Crystal; Space group; Case; Method; Result; experimental value
hexagonal Ni6BSi2; P-62m, hexagonal; +1.5% shear strain between [1-100] and [11-20]; PBE; theoretical band gap 0.0 eV; -
BaTiO3; Amm2; +0.5% biaxial strain in the (001) plane; PBE+U; theoretical minimum direct band gap 3.252 eV; unstrained BaTiO3 (P4mm): smallest direct gap = 3.05 eV (298 K, optical absorption)